Computed values

When Pb2ZrSnO6 (P4/mmm) is calculated with MACE-MPA-0 (machine-learned potential) (remark: without LO-TO splitting), the highest zone-center phonon frequency is 710 cm⁻¹.
We ran PBE+D3 on In2GaP3 (Imm2) (ε = +1.5% along [100], all other strain components zero) and found that its mean electron effective mass is 0.05 electron masses.
We ran AM05 on B20 cobalt monogermanide (remark: without LO-TO splitting) and found that its highest zone-center phonon frequency is 301 cm⁻¹.
We ran LDA on Ca2BiVO6 (I4/m) (remark: doubtful) and found that its mean electron effective mass is 2.16 electron masses.